First-principles data

Compound & Space group & Method & Mean ε2 of the transitions between bands from 800 to 2500 nm & Mean absorption of a small sphere in water from 700 to 1350 nm [μm² per μm³] & Mean absorption of a small sphere in water from 400 to 700 nm [μm² per μm³] \\
\hline
CsRu$_{2}$Sb$_{2}$ & No. 139 & DFT-r2SCAN & 10.0 & 6.0 & 17.2 \\
ZrPdP & No. 62 & DFT-r2SCAN & 23.8 & 5.1 & 11.8 \\
CaPtSi$_{3}$ & No. 107 & DFT-r2SCAN & 38.9 & 5.2 & 14.3 \\
BaSrNb$_{2}$O$_{6}$ & No. 123 & DFT-r2SCAN & 0.3 & 52.8 & 10.5 \\
Na$_{2}$CaPt & No. 63 & DFT-r2SCAN & 25.7 & 8.8 & 46.9 \\
PdAlGe & No. 216 & DFT-r2SCAN & 12.3 & 7.2 & 17.0 \\
ScWC$_{2}$ & No. 166 & DFT-r2SCAN & 15.1 & 8.4 & 13.7 \\
Ta$_{5}$Mo$_{2}$ & No. 139 & DFT-r2SCAN & 27.4 & 5.6 & 13.3 \\